Calculated properties

crystal & symmetry & case & functional & remark & result \\
\hline
calcium zinc oxide (Ca₅ZnO₆) & No. 187 & under biaxial strain of +3% in the (0001) plane, other dimensions fixed & r²SCAN & - & directionally averaged hole effective mass (harmonic mean) 3.455 mₑ; ΔE vs. the undeformed cell 16.56 meV/atom; half-trace of the in-plane stress tensor (compression negative) 5.450 GPa \\
BaCaTiZrO₆ & No. 216 & - & GGA-PBE & doubtful & directionally averaged hole effective mass (harmonic mean) 1.255 mₑ \\